The reaction O-H* + Ta(OEt)5 → O-Ta(OEt)4* + EtOH (first ligand exchange) on α-cristobalite SiO2(101) with 4.9 single silanols per nm² (1.63 nm² cell) was studied in r2SCAN+rVV10 (remark: not checked against measurements), where its E_ads before reaction (negative = bound) equals -1.67 eV, its reaction energy with reactants and products at infinite separation equals -0.92 eV, its net energy change from isolated reactants to isolated products at the most favorable site examined equals -1.46 eV, its energy of the adsorbed products relative to the separated reactants, prior to desorption equals -2.09 eV and its energy cost of releasing the product molecule from the surface into the gas phase equals 1.17 eV.